DFT results

Task: estimate the r²SCAN result for an In(Si) center in AuPdSrSi2 (space group I-4m2, no. 119) (site fraction 1/10).
Answer: near-Fermi-level density of states (DOS, window half-width ≈ 0.4 eV) 0.403 states/eV per atom

Q: What does HSE give for BiSnBa2O6 (space group Fm-3m, no. 225)?
A: The near-Fermi-level density of states (DOS, window half-width ≈ 0.4 eV) is 0.088 states/eV per atom.

Q: What does r²SCAN+D3(BJ)-ATM give for the (100) surface of Ca2ScCu9 (space group C2/m) (8.2 Å film)?
A: The work function is 3.21 eV.

Task: estimate the PET-OMAD-S (machine-learned potential) result for La2AlSi (space group Pmc21).
Answer: mean atomic volume 26.3 Å^3/atom